First-principles data

compound & system & method & remark & free energy of the pre-reaction complex with respect to the isolated reactants at 25 °C [kJ mol⁻¹] & ΔG‡(TS1) vs. separated reactants (Si–F formation, 25 °C) [kJ mol⁻¹] & relative Gibbs energy of intermediate 1 (adduct, 25 °C, separated reactants = 0) [kJ mol⁻¹] & TS2 free energy vs. free reactants (2 H transfers, 25 °C) [kJ mol⁻¹] & ΔG(separated reactants → adduct Int2) at 25 °C [kJ mol⁻¹] & free energy of the Si–F bond-forming transition state TS3 relative to the isolated reactants at 25 °C [kJ mol⁻¹] \\
\hline
Si-N bond-breaking reaction in wet etching of silicon nitride (modeled as a Si(NH₂)₃-N(SiH₃)₂ cluster) by aqueous HF₂⁻ with NH₄⁺ & explicit solvation by 3 extra waters, 1 molar etchant in preassociated form, associative channel & ωB97M-V/SMD//B3LYP-D4 & this method missed its lab check & 15.6 & 31.2 & -25.9 & 10.7 & -19.2 & -8.7 \\